We ran r2SCAN on GeCSi6 in Cmm2, no. 35 and found that its mean C–neighbor distance (4 nearest neighbors) is 2.039 angstrom.